Computed values

Q: What does r2SCAN meta-GGA give for the (101) monoclinic CuMg<sub>2</sub>V<sub>2</sub>O<sub>8</sub> surface in P2<sub>1</sub>/c, monoclinic (terminated by O (out of CuO<sub>2</sub>), with MgO, a half layer of O, V, O, CuO (out of CuO<sub>2</sub>), O, V, MgO and 2 O beneath, from the bulk band edges)?
A: The IP is 7.8 eV.

Task: estimate the HSE06 hybrid DFT result for the (01-12) rhombohedral Ba<sub>2</sub>La<sub>2</sub>ZnW<sub>2</sub>O<sub>12</sub> surface in R-3, rhombohedral (O-terminated, with La beneath, from the bulk band edges).
Answer: IP 6.1 eV

Task: estimate the HSE06 hybrid DFT result for the (001) monoclinic Sr<sub>2</sub>NiUO<sub>6</sub> surface in P2<sub>1</sub>/c, monoclinic (Sr<sub>2</sub>O<sub>2</sub>-terminated, with 2 O beneath, from the bulk band edges).
Answer: IP 4.5 eV

Q: What does r2SCAN+rVV10 give for the (010) orthorhombic GeSb<sub>2</sub>Te<sub>4</sub> surface in Pbam, orthorhombic (Te-terminated, with Sb beneath, from the bulk band edges)?
A: The IP is 4.4 eV.